Q: What does PBE0-D3(BJ)/SMD//B3LYP-D4 give for the aqueous cleavage of the Si-N bond of Si(NH2)3-NHBH2 (a cluster model of SiBN) by H3PO4 (3 further explicit waters, etchant at 1 mol/L, an alternative to the lowest path found, associative path) (remark: this method missed its lab check; ωB97M-V's Si-N barriers are far below those from measured etch rates)?
A: The activation free energy at 25 °C (largest rise from the reactants or any earlier minimum) is 108.5 kJ mol⁻¹.

Task: estimate the ωB97M-V/SMD//B3LYP-D4 result for the aqueous cleavage of the Si-B bond of Si(OH)3-BH3⁻ (a cluster model of boron-doped silicon) by water (+3 explicit H2O, pure H2O, direct, no adduct, not the lowest path found) (remark: this method missed its lab check).
Answer: activation free energy at 25 °C (largest rise from the reactants or any earlier minimum) 146.0 kJ mol⁻¹

Q: What does ωB97M-V/C-PCM//B3LYP-D4 give for the Si–C bond-breaking reaction of Si(OH)F2-CH2SiH3 (a cluster modeling SiC or SiCO) with HF2⁻ in water (3 extra explicit H2O, [etchant] = 1 M, associative pathway) (remark: this method missed its lab check; B3LYP-D4 and ωB97M-V disagree, so the saddle may be misplaced)?
A: The activation free energy at 25 °C (largest rise from the reactants or any earlier minimum) is 113.1 kJ mol⁻¹ and the log10 of the per-bond transition state theory rate in s⁻¹ at 25 °C in 1 M etchant is -7.0.

Q: What does LC-ωPBE-D3(BJ)/SMD//B3LYP-D4 give for the aqueous oxidation of the Ge-H bond of Ge(OH)3-H by H2O2 (3 further explicit waters, etchant at 1 mol/L, multistep oxidation) (remark: this method missed its lab check; ωB97M-V's barriers for Ge and SiGe are far above those from measured etch rates)?
A: The activation free energy at 25 °C (largest rise from the reactants or any earlier minimum) is 164.1 kJ mol⁻¹ and the log10 of the per-bond transition state theory rate in s⁻¹ at 25 °C in 1 M etchant is -16.0.